DFT results

Calculations on a surface Co atom (bonded to 7 Si, and to Mo of the adsorbate; 0.6 Å below the adsorbate-free surface's top heavy atom) beside reacted Mo(CO)6 (split into C5MoO5 (on Co and Si) and CO (on Co)) on Si-terminated bare CoSi$_{2}$(111) surface (outermost trilayer Si-Co-Si) (adsorption density 0.91 nm⁻²) with RPBE ΔSCF on r2SCAN+rVV10 geometries (remark: its lab check passed, but had no case like this; its calibration, in a metal, may not carry over; other products may be lower) yield a Co 2p3/2 BE (vs. E$_{F}$, one-point calibration to experiment) of 778.42 eV.
With RPBE ΔSCF on r2SCAN+rVV10 geometries, we obtain for a surface Co atom (bonded to H and 9 Co, and to S of the adsorbate; 0.1 Å above the adsorbate-free surface's top heavy atom) beside the adsorbed product of the step EtSH → SEt* + H* (EtSH dissociates at a bond to H) on pristine Co(0001) (adsorption density 1.19 nm⁻²) (remark: its lab check passed, but had no case like this; its calibration, in a metal, may not carry over; the product may have lower forms; about the mean of a spin-split line) a Co 2p3/2 BE (vs. E$_{F}$, one-point calibration to experiment) of 778.19 eV.